With r²SCAN+U and HSE06, we obtain for Mg2MnMoO6 (P1) a wavenumber of the most intense infrared band of 470 1/cm, a maximum IR mode intensity of 1105 km/mol, an infrared intensity sum of 11038 km/mol and a frequency of the highest polar LO mode of 815 1/cm.

Calculations on Tl5Se2Br (I4/mcm, no. 140) with r²SCAN+rVV10 and r²SCAN yield a wavenumber of the most intense infrared band of 60 1/cm, a maximum IR mode intensity of 437 km/mol, an infrared intensity sum of 1750 km/mol and a frequency of the highest polar LO mode of 134 1/cm.

With r²SCAN, we obtain for GaPO3Se (P1, no. 1) a wavenumber of the most intense infrared band of 1058 1/cm, a maximum IR mode intensity of 1057 km/mol, an infrared intensity sum of 4371 km/mol and a frequency of the highest polar LO mode of 1140 1/cm.

Calculations on tri-alpha-PbO2-type zinc tantalate with r²SCAN yield a wavenumber of the most intense infrared band of 256 1/cm, a maximum IR mode intensity of 1964 km/mol, an infrared intensity sum of 13162 km/mol and a frequency of the highest polar LO mode of 890 1/cm.

Calculations on SrZnSnSe4 (Ama2, no. 40) with r²SCAN+rVV10 and r²SCAN yield a wavenumber of the most intense infrared band of 235 1/cm, a maximum IR mode intensity of 226 km/mol, an infrared intensity sum of 1212 km/mol and a frequency of the highest polar LO mode of 274 1/cm.

With r²SCAN+U and HSE06, we obtain for Sr2MnMoO6 (I4/m) a wavenumber of the most intense infrared band of 557 1/cm, a maximum IR mode intensity of 3976 km/mol, an infrared intensity sum of 13506 km/mol and a frequency of the highest polar LO mode of 778 1/cm.

Calculations on K3Na2LiTeO6 (Cc, no. 9) with r²SCAN yield a wavenumber of the most intense infrared band of 387 1/cm, a maximum IR mode intensity of 748 km/mol, an infrared intensity sum of 5215 km/mol and a frequency of the highest polar LO mode of 673 1/cm.

With r²SCAN, we obtain for GaNbO4 (Pnc2) a wavenumber of the most intense infrared band of 540 1/cm, a maximum IR mode intensity of 1130 km/mol, an infrared intensity sum of 7748 km/mol and a frequency of the highest polar LO mode of 851 1/cm.